At the DFT-PBEsol level, CaInO2I (space group C2/m) shows an energy of formation of -2.0 eV/atom.

According to DFT-HSE06, SC16 AsGa (remark: doubtful: it includes the strain energy of another functional's geometry) has an energy of formation of -0.3 eV/atom. When AsGa (F-43m) is measured, the formation enthalpy is -71 kJ/mol (298 K).

At the DFT-PBEsol level, CuMgSc (space group I4mm) shows an energy of formation of -0.1 eV/atom.

According to DFT-r2SCAN, Cd4Hg2SSe4Te (space group Cm) has an energy of formation of -0.6 eV/atom.

According to DFT-r2SCAN, Ra2YMoO6 (space group Fm-3m) has an energy of formation of -3.0 eV/atom.

At the vdW-DF-cx level, Al2MgZn2 (space group I4/mmm) shows an energy of formation of 0.0 eV/atom.

According to DFT-r2SCAN, Ga5NSb4 (space group Cm) has an energy of formation of -0.1 eV/atom.

According to DFT-HSE06, Ge2Si2VW (space group C2/m) has an energy of formation of -0.2 eV/atom.

At the MACE-MPA-0 (machine-learned potential) level, Al4BSb5 (space group I-4) shows an energy of formation of 0.0 eV/atom.

According to TM, Ag2AlCdGaS8Zn3 (space group P1) (remark: doubtful: it includes the strain energy of another functional's geometry) has an energy of formation of -0.7 eV/atom.

According to optB88-vdW, AlCuInLiTe4 (space group I-4) has an energy of formation of -0.5 eV/atom.

At the BLYP level, BaF2Sr (space group R-3m) shows an energy of formation of -3.1 eV/atom.